{"formula": "a-HfO2 with OH coverage of 6.7 nm⁻²", "case": "B atom (bonded to 3 C, and to O of the surface) of intact adsorbed BMe3, coverage 0.84 per nm²", "xc": "PBEsol ΔSCF on r2SCAN+rVV10 geometries", "remark": "its lab check passed, but had no case like this; one small patch, and a learned potential made the glass", "core-level B 1s binding energy (from the vacuum level of the adsorbate-free surface, calibrated to one measured line) [eV]": 193.13}